Calculated properties

At the GGA-PBEsol level, LiNiAl2 in Fm-3m, no. 225 shows a square-wire resistivity ρ (w = 8 nm, T = 300 K) of 14.1 uOhm cm and an electron–phonon resistivity ρ_e-ph at 300 K times mass density of 19.7 μΩ cm g/cm³.